DFT results

Crystal, Symmetry, System, Theory, Remark, Energy of formation [eV per atom], experimental value
tetragonal HfPbSi₂O₈, I4̄m2, -, DFT (PBEsol), doubtful: it includes the strain energy of another functional's geometry, -2.47, -
ScGe2SbTe5, P3m1, -, r2SCAN meta-GGA, doubtful: it includes the strain energy of another functional's geometry, -0.43, -
TiMoAl, F-43m, -, MACE-MPA-0 (machine-learned potential), -, 0.56, -
Ti3Hf2Zr3Si8, Pmm2, -, r2SCAN meta-GGA, doubtful: it includes the strain energy of another functional's geometry, -0.49, -
tetragonal Zr₄CoAu, I422, -, DFT (PBEsol), -, -0.31, -
monoclinic CdSnAl₄O₈, C2/m, -, DFT (PBE), doubtful: it includes the strain energy of another functional's geometry, -2.08, -
tetragonal Na₂MgCoF₆, P4/mmm, -, PBE+U, -, -3.01, -
tetragonal lutetium niobate (LuNbO₄), P4̄m2, -, r2SCAN+D3(BJ)-ATM, -, -3.25, -
Co2Ni2SiGe3, Pm, -, r2SCAN meta-GGA, doubtful: it includes the strain energy of another functional's geometry, -0.25, -
hexagonal Zr₃W₂Si₃, P6₃/mcm, -, DFT (PBEsol), -, -0.71, -
NiCoSeTe, -, sheet, DFT (PBE), doubtful, -0.16, -
rhombohedral CrMoC₂, R3̄m, -, DFT (PBE), -, 0.09, -
HfSnS₂Se₂, -, sheet, RPBE, doubtful: it includes the strain energy of another functional's geometry, -0.82, -
monoclinic lead metastannate (PbSnO₃), C2/m, -, MACE-MPA-0 (machine-learned potential), -, -1.55, -
tetragonal VFe₈Zn₃O₁₆, P4̄m2, -, PBE+U, -, -1.77, -
CoAl3, R-3m, -, PET-OMat-S (machine-learned potential), -, -0.17, CoAl3 (phase not stated): formation enthalpy = -36.4 kcal/mol (298 K)